Computed values

GePZr3 (space group No. 63)
functional: PBEsol
atomic volume: 19 Å³/atom

MgSe5Sr4 (space group No. 139)
functional: HSE06
atomic volume: 29 Å³/atom

BiSe3Te (space group No. 11), external pressure of 2 GPa
functional: r2SCAN
atomic volume: 30 Å³/atom

Al2CeNi (space group No. 63)
functional: SevenNet-l3i5 (machine-learned potential)
atomic volume: 19 Å³/atom